First-principles data

According to GGA-PBEsol, orthorhombic AgLaSi₂ in Cmcm has a volume per atom of 19.8 Å³/atom.